one F atom replacing one O atom in a-InGaZnO$_{4}$, O site, pre-defect nearest-neighbor distances 2.06 Å (In), 2.16 Å (Zn), 2.21 Å (In), 2.24 Å (In) by DD-PBE0 (remark: a learned potential made the glass; not checked against measurements; one site in one model) => reaction energy for filling the oxygen vacancy with ½F$_{2}$ (charge state 0 → +1, Fermi level at the CBM, negative if favorable) -3.72 eV, reaction energy for filling the oxygen vacancy with ½F$_{2}$ (charge state +2 → +1, Fermi level at the CBM, negative if favorable) -5.56 eV